## normal-density amorphous SiO2 generated by bond switching, one H2 molecule, diffusion bottleneck in a single cell, its center 2.53 Å from the closest atom of the guest-free glass, closest contact d(H–O) = 2.58 Å
transition-state theory on r2SCAN+rVV10 results
remark: this method missed its lab check on average over such films; the glass is a bond-switching model; uncertain by an order of magnitude or more; this model of silica is too open, and so too permeable
decadic logarithm of the gas permeability coefficient in mol·m⁻¹·s⁻¹·Pa⁻¹ for that cell at infinite dilution and 25 °C: -14.0
decadic logarithm of the gas permeability coefficient in mol·m⁻¹·s⁻¹·Pa⁻¹ for that cell at infinite dilution and 200 °C: -13.3
decadic logarithm of the gas permeability coefficient in mol·m⁻¹·s⁻¹·Pa⁻¹ for that cell at infinite dilution and 400 °C: -12.9
decadic logarithm of the gas permeability coefficient in mol·m⁻¹·s⁻¹·Pa⁻¹ for that cell at infinite dilution and 900 °C: -12.3

## the reaction cyclo[CH(SiCl2)CHCHCHCH]* → cyclo[CH(SiCl)CHCHCHCH]* + Cl* on Sc/Si-terminated ScSi(010) (axes c < a < b)
harmonic transition-state theory on optB88-vdW//rev-vdW-DF2 results
remark: the same calculation in rev-vdW-DF2 missed its lab check on barriers; the program warned about an electronic state; the saddle is mainly another motion than the bond's breaking; further bonds break past the saddle
lg(k_fwd/s⁻¹) at 200 °C: 7.8
lg(k_fwd/s⁻¹) at 300 °C: 8.7
lg(k_fwd/s⁻¹) at 400 °C: 9.2
log₁₀(k_−1/s⁻¹), reverse step, per site with θ = 1 for each reacting adsorbate, T = 300 °C: 10.4

## the gas-phase dissociative ionization e⁻ + SiF(OMe)3 → Si(OMe)3 + F⁺ + 2 e⁻
r2SCAN-D4//ωB97X-D3(BJ) results
remark: not checked against measurements
0 K thermochemical limit for the reaction: 24.40 eV

## melt-quenched amorphous InGaZnO4 (quench rate 270 K/ps), Zn atom (neighbours O at 1.96, 2.00 and 2.06 Å; H at 1.59 Å; nearest metal In at 3.05 Å; 1.59 Å from the defect) at an O vacancy holding two H (charge 0; as two H on metals; the missing O was bonded to 2 In and 2 Zn; nearest metals Zn at 1.8 Å, Zn at 2.0 Å, In at 2.2 Å, Ga at 3.4 Å and Ga at 3.5 Å)
DFT (r2SCAN) results
remark: not checked against measurements; a learned potential made the glass; includes a lasting rearrangement of the glass; with the core hole its sign may differ
Zn 1s XPS binding energy shift (initial-state approximation) referenced to the mean of all Zn sites in the defect-free film: 0.43 eV
change in the atom's initial-state Zn 1s binding energy on introducing the defect: 0.42 eV